Simulation summary

Formula	Space group	Method	Result
Au6InSb	P4/mmm	r2SCAN meta-GGA	absolute value of eQV_zz/h at the antimony nucleus 59.6 MHz; highest zero-field quadrupole resonance frequency of the Sb nuclei 17.9 MHz
Nb2Co2Ir	P4/mbm	r2SCAN meta-GGA	absolute value of eQV_zz/h at the cobalt nucleus 32.4 MHz; highest zero-field quadrupole resonance frequency of the Co nuclei 6.94 MHz
Cu2Ge(PO4)2(OH)2·4H2O	No. 14	r2SCAN+U	absolute value of eQV_zz/h at the germanium nucleus 37.6 MHz; highest zero-field quadrupole resonance frequency of the Ge nuclei 6.15 MHz; principal component of the electric field gradient at the phosphorus site -1.81 ×10²¹ V/m²; EFG asymmetry parameter η at the P site 0.76
lithium zinc rhenium oxide Li4ZnReO6	No. 5	r2SCAN meta-GGA	absolute value of eQV_zz/h at the rhenium nucleus 246 MHz; highest zero-field quadrupole resonance frequency of the Re nuclei 73.7 MHz
Cs6Au3H2Cl	No. 12	r2SCAN+rVV10	absolute value of eQV_zz/h at the chlorine nucleus 0.837 MHz; highest zero-field quadrupole resonance frequency of the Cl nuclei 0.451 MHz
intermetallic Ca2Cu3Zn4Al	No. 115	r2SCAN meta-GGA	absolute value of eQV_zz/h at the aluminum nucleus 3.45 MHz; highest zero-field quadrupole resonance frequency of the Al nuclei 1.03 MHz
strontium palladium copper arsenide Sr2Pd3CuAs4	No. 115	r2SCAN meta-GGA	absolute value of eQV_zz/h at the copper nucleus 2.80 MHz; highest zero-field quadrupole resonance frequency of the Cu nuclei 1.40 MHz
zinc scandium indium telluride ZnScInTe3	No. 11	r2SCAN+rVV10	absolute value of eQV_zz/h at the scandium nucleus 4.85 MHz; highest zero-field quadrupole resonance frequency of the Sc nuclei 1.00 MHz; principal component of the electric field gradient at the indium site 4.39 ×10²¹ V/m²; EFG asymmetry parameter η at the In site 0.14; absolute value of eQV_zz/h at the indium nucleus 82.0 MHz; highest zero-field quadrupole resonance frequency of the In nuclei 13.6 MHz